Calculated properties

With HSE06, we obtain for tetragonal Zn4RhCu (I4/mmm) a volume of 16.6 Å³ per atom. With PBEsol, we obtain for tetragonal Au4ZnGe2 (P4/mmm) a bulk modulus of 113 GPa. With HISS+SOC, we obtain for rhombohedral NaLiSn2F6 (R3) (remark: doubtful) a lowest optical phonon at the zone centre (negative if imaginary) of 44.79 cm⁻¹. With HSE06, we obtain for trigonal CdZn2Se3 (P3m1) a calculated smallest direct gap of 1.790 eV. Calculations on tetragonal Hf4C3N (P4/mmm) with HSE12 yield a density of states within about 0.2 eV of the Fermi level of 0.131 states/eV per atom. With HLE17, we obtain for Cs2MgI3Cl (Immm) (remark: doubtful) a hole mass (harmonic mean over directions) of 6.374 m_e. Calculations on tetragonal Ta2CrIr (P4/mmm) ((001) biaxial strain, ε∥ = -3.6%, ε⊥ = 0) with PBEsol+DMFT yield a largest lasting moment of a d shell in the paramagnet of 0.037 μB, a largest instantaneous moment of a d shell of 1.716 μB and a mass enhancement of the quasiparticles of 1.027. Calculations on orthorhombic Pd6CuAu2Zn3 (Cmmm) (at 10 gigapascals) with PBEsol yield a volume of 13.6 Å³ per atom.